{"formula": "orthorhombic ordered Sc₀.₂₅Al₀.₇₅N", "sg": "Amm2", "case": "-1.6% uniaxial strain along [010]", "xc": "SOGGA", "energy relative to the unstrained cell [meV/atom]": 1.979, "uniaxial stress, positive in tension [GPa]": -3.472}
{"formula": "Sr2BrCl3", "sg": "P-4m2", "xc": "r2SCAN", "remark": "doubtful", "hole mass (harmonic mean over directions) [m_e]": 1.085}